At the DFT (r2SCAN) level, FeCo (space group P-3m1) shows a mean net atomic charge of Fe from Bader analysis of 0.19 e and a mean net atomic charge of Co from Bader analysis of -0.19 e.
At the DFT (r2SCAN) level, Sc2Pd4Sn3 (space group P-3m1) shows an average atomic basin volume of scandium from Bader analysis of 10.9 Å³, an average atomic basin volume of palladium from Bader analysis of 20.3 Å³ and an average atomic basin volume of tin from Bader analysis of 20.9 Å³.
According to DFT (r2SCAN), Pt$_{2}$NiIn (space group P4/mmm) has a maximum ρλ over the transport axes of 13.2 ×10⁻¹⁶ Ω m² and a spin polarization of the current of 10 %.
At the DFT (r2SCAN) level, Ti$_{2}$Nb$_{6}$Rh (space group C2/m) shows an imaginary part of the dielectric constant due to interband transitions at 3 eV of 17 and an imaginary part of the dielectric constant due to interband transitions at 5 eV of 14.
According to DFT (r2SCAN), MgIr2Si2 (space group P4/nmm) has an imaginary part of the dielectric constant due to interband transitions at 3 eV of 12 and an imaginary part of the dielectric constant due to interband transitions at 5 eV of 7.0.
According to DFT (r2SCAN), CaCo$_{4}$Sn$_{6}$ (space group I$\bar{4}$2m) has a 400–700 nm absorption cross section per volume of a sphere in water in the small-particle limit of 9.2 μm²/μm³ and a 700–1350 nm absorption cross section per volume of a sphere in water in the small-particle limit of 3.0 μm²/μm³.
At the r2SCAN+rVV10 level, C$_{16}$H$_{12}$ClN$_{3}$S (space group P$\bar{1}$) shows a magnitude of C$_{Q}$(Cl) of 67.9 MHz and a Cl NQR frequency ν$_{NQR}$ (highest line) of 34.1 MHz.
At the r2SCAN+U level, TlPbNpCl$_{6}$ (space group P$\bar{3}$1c) shows a magnitude of C$_{Q}$(Cl) of 9.48 MHz and a Cl NQR frequency ν$_{NQR}$ (highest line) of 4.94 MHz.
According to r2SCAN+rVV10, C$_{14}$H$_{18}$Br$_{4}$GeN$_{2}$ (space group Cmce) has a formation energy of -0.2 eV atom⁻¹.
At the DFT (r2SCAN) level, Bi$_{2}$In$_{4}$S$_{9}$ (space group P$\bar{3}$c1) shows a mean net atomic charge of Bi from Bader analysis of 1.41 e, a mean net atomic charge of In from Bader analysis of 1.45 e and a mean net atomic charge of S from Bader analysis of -0.96 e.
At the r2SCAN+rVV10 level, PaPoO (space group P4/nmm) shows a computed band gap E$_{g}$ of 0.0 eV.
At the r2SCAN+rVV10 level, Cd2TeSe (space group P-4m2) shows a single-crystal elastic constant C11 of 71.7 GPa, a single-crystal elastic constant C12 of 30.2 GPa, a single-crystal elastic constant C13 of 42.4 GPa, a single-crystal elastic constant C33 of 57.4 GPa, a single-crystal elastic constant C44 of 19.5 GPa and a single-crystal elastic constant C66 of 8.1 GPa.
According to DFT (r2SCAN), RbCrIO$_{6}$ (space group C2) has a mean atomic volume of 16 Å^3/atom.
According to r2SCAN shifted to the HSE06 gap, Na$_{2}$UMo$_{2}$O$_{10}$ (space group P2$_{1}$2$_{1}$2$_{1}$) has a threshold energy for direct absorption of 1 per micrometer of 4.40 eV, a computed absorption threshold measured from the band-gap energy of 0.16 eV, a threshold energy for direct absorption of 10 per micrometer of 4.67 eV, a coefficient of direct absorption for 589 nm light of 0.00 per μm and a photovoltaic efficiency limit of a 0.5 μm film from direct optical transitions of 0.0 %.
According to DFT (r2SCAN), Ca3Mg2Ni13 (space group R-3m) has a G of 60.0 GPa, an elastic modulus of 154 GPa, a Poisson's coefficient ν of 0.29, a density of 6.25 g/cm3, a bulk modulus B of 121 GPa and a universal elastic anisotropy index of 0.19.
According to r2SCAN+rVV10, Sn$_{2}$NbCl$_{8}$ (space group C2/m) has a mean net atomic charge of Sn from Bader analysis of 1.37 e, a mean net atomic charge of Nb from Bader analysis of 2.20 e and a mean net atomic charge of Cl from Bader analysis of -0.62 e.